Computed values

With HISS, we obtain for Cu3Au-type Pt₃In a N(E) within ~0.2 eV of E_F of 0.558 states/eV per atom and a Fermi velocity averaged over the Fermi surface of 5.193 10⁵ m/s.
Calculations on In₂PdNi (P4/mmm) with DFT (r2SCAN) yield a crystal density of 10.01 g cm⁻³, an average nearest-neighbor distance of 2.771 angstrom, an a of 4.543 angstrom, a lattice parameter c of 3.175 angstrom and an average distance from the In site to its 12 nearest neighbors of 2.912 angstrom.